DFT results

When a neutral B interstitial defect in Zn3PdPt2Zr3 (#157) (27-atom simulation cell, with respect to the elemental phases) is calculated with PBEsol, the defect formation energy is 1.1 eV.
We ran HSE06 on a neutral F interstitial in RbMgIrCl6 (P312) (27-atom cell, from the pure elements) (remark: doubtful: it includes the strain energy of another functional's geometry) and found that its defect formation energy is -0.7 eV.
When a neutral Ir vacancy in TaRu3IrCo3 (P-4m2) (32-atom cell, from the pure elements) is calculated with PET-OMat-S (machine-learned potential), the defect formation energy is 2.4 eV.
When a neutral O vacancy defect in In3Y9O2 (#164) (28-atom simulation cell, with respect to the elemental phases) is calculated with r2SCAN, the defect formation energy is 6.7 eV.
We ran HSE06 on a neutral Bi vacancy defect (site 1 of 2) in Y4GeBi2Te (#10) (32-atom simulation cell, with respect to the elemental phases) (remark: doubtful: it includes the strain energy of another functional's geometry) and found that its defect formation energy is 2.8 eV.
We ran LDA on a neutral La vacancy defect (site 1 of 2) in GaLa5Te8 (#82) (28-atom simulation cell, with respect to the elemental phases) (remark: doubtful: it includes the strain energy of another functional's geometry) and found that its defect formation energy is 5.7 eV.
We ran PET-MAD-S 1.6 (machine-learned potential) on a neutral Cu vacancy defect (site 3 of 5) in Sn3Cu8Ag (#5) (48-atom simulation cell, with respect to the elemental phases) and found that its defect formation energy is 0.1 eV.
We ran HSE06 on a neutral La vacancy defect (12-fold site) in Al4La3Si6 (#164) (52-atom simulation cell, with respect to the elemental phases) (remark: doubtful: it includes the strain energy of another functional's geometry) and found that its defect formation energy is 4.1 eV.
We ran r2SCAN on a neutral C vacancy (next to 3 Hf and 3 Nb) in Hf2Nb2C3 (P-1) (35-atom cell, from the pure elements) and found that its defect formation energy is 2.7 eV.
We ran HSE06 on neutral Ni on the Fe site (next to 3 Fe, 8 Ni and 1 Pd) in Ni7PdFe4 (#2) (24-atom simulation cell, with respect to the elemental phases) (remark: doubtful: it includes the strain energy of another functional's geometry) and found that its defect formation energy is -0.3 eV.
When a neutral vanadium vacancy defect in SnVS3Te (#156) (24-atom simulation cell, with respect to the elemental phases) is calculated with r2SCAN+D3(BJ) (remark: doubtful: the cell, or its vacuum, may be too small for this result), the defect formation energy is 3.1 eV.
When neutral Ga on the In site (2-fold site) in Ga6In2N7Sb (#6) (32-atom simulation cell, with respect to the elemental phases) is calculated with PET-MAD-S 1.6 (machine-learned potential), the defect formation energy is -0.1 eV.